First-principles data

Experiment gives NiMnO3 (ilmenite, R-3) a saturation moment per atom of 0.14 μB (approximate, per formula unit). r²SCAN predicts that NiMnO₃ [Im-3, cubic] has a net magnetization of 0.50 Bohr magnetons per atom. r²SCAN predicts that Rb₂MnCoH₆ [I4/mmm, tetragonal] has a mass per unit volume of 3.83 g cm⁻³, a ΔE vs. competing phases of 172 meV atom⁻¹, an energy of cohesion of 2.38 eV atom⁻¹ and an electronic density of states at the Fermi level N(E_F) of 0.19 per eV per atom. GGA-PBE gives NaHf₂N₃ [P-3m1, trigonal] a ΔE_f of -1.40 eV atom⁻¹. GGA-PBE gives CaO2 [P6/mmm] a mean atomic volume of 11.9 Å³ per atom.